Ag4PdNiSn2 (Pm, monoclinic), under biaxial strain of +2% in the (001) plane by revTPSS -> average DOS within approximately ±0.2 eV of the Fermi level 0.396 states/eV per atom
B2NSb (R3m, rhombohedral) by DFT-PBE -> average DOS within approximately ±0.2 eV of the Fermi level 0.201 states/eV per atom, ⟨vF⟩ 4.558 10⁵ m/s
TiVGeSi3 (C2), +0.8% uniaxial strain along [001] by DFT-PBE -> average DOS within approximately ±0.2 eV of the Fermi level 0.348 states/eV per atom, E_strained − E_unstrained 0.871 meV atom⁻¹, uniaxial stress (+ tensile, − compressive) 2.505 GPa
WCrSi4 (Cmmm, orthorhombic), under biaxial strain of -1.6% in the (001) plane by DFT (LDA) -> average DOS within approximately ±0.2 eV of the Fermi level 0.108 states/eV per atom, average in-plane normal stress (+ tensile, − compressive) -10.04 GPa
FeNiB2 (Amm2, orthorhombic), [100] axis strained uniaxially by +0.75% by DFT-PBE -> average DOS within approximately ±0.2 eV of the Fermi level 0.396 states/eV per atom, ⟨vF⟩ 3.403 10⁵ m/s, degree of spin polarisation around EF 9.49 %, largest local magnetic moment (spin contribution) 1.170 Bohr magnetons, E_strained − E_unstrained 0.459 meV atom⁻¹, uniaxial stress (+ tensile, − compressive) 2.252 GPa
WNi2Al (Fm-3m, cubic), under 4 GPa by AM05 -> average DOS within approximately ±0.2 eV of the Fermi level 0.639 states/eV per atom
Hf2Ti7 (Amm2, orthorhombic), [100] axis strained uniaxially by +1% by DFT-PBE -> average DOS within approximately ±0.2 eV of the Fermi level 0.951 states/eV per atom, E_strained − E_unstrained 1.272 meV atom⁻¹, uniaxial stress (+ tensile, − compressive) 2.035 GPa
RuCu (P-6m2, hexagonal) by DFT (LDA) -> average DOS within approximately ±0.2 eV of the Fermi level 1.300 states/eV per atom, ⟨vF⟩ 3.533 10⁵ m/s
CrMoN2 (P-3m1, trigonal), [1-100] axis strained uniaxially by +1.5% by DFT-PBE -> average DOS within approximately ±0.2 eV of the Fermi level 0.665 states/eV per atom, ⟨vF⟩ 4.414 10⁵ m/s
RuCoPtSi6 (P3m1, trigonal) by DFT-PBE -> average DOS within approximately ±0.2 eV of the Fermi level 0.363 states/eV per atom
TiWMoC2 (R3m, rhombohedral) by DFT-r2SCAN -> average DOS within approximately ±0.2 eV of the Fermi level 0.650 states/eV per atom
CaHfAs2 (R-3m) by SCAN -> average DOS within approximately ±0.2 eV of the Fermi level 0.123 states/eV per atom
SmS (Fm-3m, cubic) by SCAN -> average DOS within approximately ±0.2 eV of the Fermi level 0.976 states/eV per atom, ⟨vF⟩ 1.668 10⁵ m/s, degree of spin polarisation around EF 83.02 %, largest local magnetic moment (spin contribution) 5.480 Bohr magnetons
Ga2AlNSb2 (I-4m2, tetragonal) by RPBE -> average DOS within approximately ±0.2 eV of the Fermi level 0.297 states/eV per atom
TaMoS4 (P-6m2, hexagonal), under biaxial strain of +1% in the (0001) plane by optB88-vdW -> average DOS within approximately ±0.2 eV of the Fermi level 0.402 states/eV per atom
rutile-type RuO2, under biaxial strain of -2.4% in the (001) plane by DFT-PBEsol -> average DOS within approximately ±0.2 eV of the Fermi level 0.517 states/eV per atom, E_strained − E_unstrained 16.80 meV atom⁻¹, average in-plane normal stress (+ tensile, − compressive) -11.28 GPa
ZrGa3 (I4/mmm), on the lattice of TaGa3 by DFT-PBE -> average DOS within approximately ±0.2 eV of the Fermi level 0.282 states/eV per atom, ⟨vF⟩ 7.085 10⁵ m/s
Sr2AlBiO6 (P4/mmm, tetragonal), using the Sr2AlTaO6 cell parameters by DFT-PBEsol -> average DOS within approximately ±0.2 eV of the Fermi level 0.030 states/eV per atom
AuBiH4 (Cmmm, orthorhombic), under 1.5 GPa by LDA (VWN) -> average DOS within approximately ±0.2 eV of the Fermi level 0.250 states/eV per atom
AgIn (P-6m2, hexagonal), under biaxial strain of +3% in the (0001) plane by DFT-PBE -> average DOS within approximately ±0.2 eV of the Fermi level 0.305 states/eV per atom, ⟨vF⟩ 11.38 10⁵ m/s, average in-plane normal stress (+ tensile, − compressive) 1.853 GPa
fluorite-type CoSi2 (Fm-3m) by rSCAN -> average DOS within approximately ±0.2 eV of the Fermi level 0.321 states/eV per atom, ⟨vF⟩ 7.907 10⁵ m/s
hcp Nb by PBEsol+SOC -> average DOS within approximately ±0.2 eV of the Fermi level 1.416 states/eV per atom, ⟨vF⟩ 4.648 10⁵ m/s
MnFeCoNi (Amm2, orthorhombic), using the MnFeCoPd cell parameters by DFT-PBE -> average DOS within approximately ±0.2 eV of the Fermi level 0.983 states/eV per atom, degree of spin polarisation around EF -63.48 %, largest local magnetic moment (spin contribution) 3.421 Bohr magnetons
CuNi3In2 (P-6m2), +0.5% biaxial strain in the (0001) plane by DFT-PBE -> average DOS within approximately ±0.2 eV of the Fermi level 0.486 states/eV per atom